First-principles data

P2S18 (P-1) was studied in r²SCAN+D4, where its formation energy equals 0.0 eV per atom.